First-principles data

1. rhombohedral Al₄Pt₂Co in R3̄m: r²SCAN chroma C* 8, lightness L* 80, redness a* -1, yellowness b* 8, least plasma energy over polarisations 3.19 eV, ratio of the second-greatest to the greatest of the three principal plasma energies 0.78
2. antiperovskite RhMn₃N: r²SCAN chroma C* 0.0, lightness L* 77, redness a* 0.00, yellowness b* 0.0, least plasma energy over polarisations 3.34 eV, ratio of the second-greatest to the greatest of the three principal plasma energies 1
3. ScCoSn in Pnma: r²SCAN chroma C* 1, lightness L* 73, redness a* 1, yellowness b* 1, least plasma energy over polarisations 1.14 eV, ratio of the second-greatest to the greatest of the three principal plasma energies 0.86
4. shandite In₂Co₃S₂: r²SCAN chroma C* 5, lightness L* 73, redness a* 2, yellowness b* 5, share of sunlight that a flat surface absorbs 53 %, transmittance of daylight through a film 10 nm thick 32 %
5. orthorhombic FeSc₃C₄ in Immm: r²SCAN chroma C* 5, lightness L* 72, redness a* 1, yellowness b* 5, least plasma energy over polarisations 1.57 eV, ratio of the second-greatest to the greatest of the three principal plasma energies 0.68
6. ZrMnPt6 in Fm-3m: r²SCAN chroma C* 3, lightness L* 82, redness a* -2, yellowness b* -2, least plasma energy over polarisations 3.82 eV, ratio of the second-greatest to the greatest of the three principal plasma energies 1
7. tetragonal PtRhMn₆ in P4/mmm: r²SCAN chroma C* 4, lightness L* 82, redness a* -1, yellowness b* 4, least plasma energy over polarisations 3.01 eV, ratio of the second-greatest to the greatest of the three principal plasma energies 0.69
8. ScCo2Sn in Fm-3m: r²SCAN chroma C* 1, lightness L* 73.6, redness a* -1, yellowness b* 1, least plasma energy over polarisations 1.26 eV, ratio of the second-greatest to the greatest of the three principal plasma energies 1
9. YCoGa2 in Cmmm: r²SCAN chroma C* 16, lightness L* 79, redness a* -1, yellowness b* 16, least plasma energy over polarisations 1.32 eV, ratio of the second-greatest to the greatest of the three principal plasma energies 0.67
10. rhombohedral Cu₂Bi₃Sb₃O₁₄ in R3̄m: r2SCAN+rVV10 chroma C* 3, lightness L* 50, redness a* 0.00, yellowness b* -3, least plasma energy over polarisations 0.36 eV, ratio of the second-greatest to the greatest of the three principal plasma energies 0.70
11. Ti5Te4 in I4/m: r2SCAN+rVV10 chroma C* 12, lightness L* 71, redness a* 0.00, yellowness b* 12, least plasma energy over polarisations 0.96 eV, ratio of the second-greatest to the greatest of the three principal plasma energies 0.67
12. ScCrC2 in P63/mmc: r²SCAN chroma C* 10, lightness L* 71, redness a* 10, yellowness b* 4, least plasma energy over polarisations 2.76 eV, ratio of the second-greatest to the greatest of the three principal plasma energies 0.65
13. cubic Cu₃YO₄ in Pm3̄n: r²SCAN chroma C* 13, lightness L* 48, redness a* -7, yellowness b* -11, least plasma energy over polarisations 0.65 eV, ratio of the second-greatest to the greatest of the three principal plasma energies 1
14. tetragonal Co₂YGe₂ in I4/mmm: r2SCAN+rVV10 chroma C* 3, lightness L* 71, redness a* 3, yellowness b* -1, least plasma energy over polarisations 2.52 eV, ratio of the second-greatest to the greatest of the three principal plasma energies 0.87